r2SCAN meta-GGA predicts that ErAu₃ (Pmmn, #59) has a plasma energy of 5.0 eV, a root mean square Fermi speed of 0.76 ×10⁶ m/s, a states of both spins at Fermi level of 0.32 per eV per atom, an electron phonon coupling lambda of 0.33, a transport electron phonon coupling of 0.33 and a phonon energy below which half of the transport coupling lies of 8.0 meV.